Computed values

Within PBEsol, YMn2C2 (I4/mmm) (no spin) is found to have a unit cell dimension a of 3.423 Å, a lattice parameter c of 9.658 Å, a D<sub>calc</sub> of 6.540 g/cm3 and a mean nearest-neighbor separation of 2.119 Å. Within rev-vdW-DF2, WTiMo2S8 (Imm2, no. 44) (ε_[001] = +0.8%, uniaxial) is found to have a V/N of 18 A^3/atom. rock-salt SrO (Fm-3m) was studied in N12, where its elastic Debye temperature θ<sub>D</sub> equals 438.6 K. Experiment gives it a Debye temperature of 438.5 K (rock salt, 296 K, from elastic constants, Hill average of single-crystal elastic constants, ultrasonic pulse). Within PET-OMat-S (machine-learned potential), tetragonal K<sub>2</sub>WCl<sub>4</sub>I<sub>2</sub> (I4/mmm, No. 139) is found to have an E<sub>form</sub> of -1.3 eV per atom. trigonal Mo-Co-Cu compound Mo<sub>4</sub>Co<sub>3</sub>Cu<sub>3</sub> (P3m1, No. 156) was studied in PBEsol, where its V/N equals 13 A^3/atom. Within HSE06, monoclinic zirconium titanium tungsten carbide ZrTi<sub>2</sub>WC<sub>4</sub> (C2/m, No. 12) is found to have a density of states N(E) averaged over approximately E<sub>F</sub> ± 0.2 eV of 0.238 states/eV per atom. orthorhombic gallium aluminum arsenide Ga<sub>2</sub>AlAs<sub>3</sub> (Cmc2<sub>1</sub>, No. 36) (Cmc21-ordered, unlike-pair fraction 33%) was studied in PBEsol, where its V/N equals 23 A^3/atom. Li2SnGeS4 (Cm) (-0.5% biaxial strain in the (100) plane) was studied in r²SCAN (remark: doubtful), where its harmonic mean of the directional hole effective masses equals 0.659 mₑ. Within LDA, orthorhombic Ir-Co compound Ir<sub>3</sub>Co<sub>4</sub> (Immm, No. 71) (pressurized to 9 GPa) is found to have a density of states N(E) averaged over approximately E<sub>F</sub> ± 0.2 eV of 1.482 states/eV per atom, a degree of spin polarisation around E<sub>F</sub> of 4.96 % and a maximum site-projected spin moment of 0.566 μ_B. orthorhombic Cu-Pt-Ni-Al compound Cu<sub>2</sub>PtNiAl<sub>4</sub> (Imma, No. 74) was studied in r²SCAN, where its V/N equals 13 A^3/atom. Within PET-OMat-S (machine-learned potential), tetragonal La-Ni-Ru-Al compound LaNiRuAl<sub>2</sub> (P4/nmm, No. 129) is found to have an incompressibility of 92 GPa. tetragonal MgAl<sub>2</sub>GeN<sub>4</sub> (I-42m, No. 121) was studied in LDA, where its E<sub>form</sub> equals -1.3 eV per atom. tetragonal Sr<sub>5</sub>Bi<sub>2</sub>OSe (P4/mmm, No. 123) was studied in HSE06, where its V/N equals 32 A^3/atom. wurtzite cadmium telluride (P6<sub>3</sub>mc, No. 186) (shear strain of +3.6% between the [11-20] and [1-100] directions) was studied in r²SCAN, where its m<sub>e</sub>* equals 0.09 mₑ. As measured, unstrained CdTe (cubic, F-43m) has an electron mass of 0.096 m_e. monoclinic CaFeOTe (P2<sub>1</sub>/m, No. 11) was studied in PET-OMat-S (machine-learned potential), where its V/N equals 21 A^3/atom. Within PBEsol, trigonal ordered Al<sub>0.5</sub>Ga<sub>0.5</sub>N (P3m1, No. 156) (uniaxial [0001] strain of +2.4%, laterally clamped) is found to have a mean nearest-neighbor separation of 1.925 Å, a shortest N–neighbor distance in the first coordination shell of 1.916 Å and a d<sub>max</sub> from N to its first coordination shell of 1.989 Å.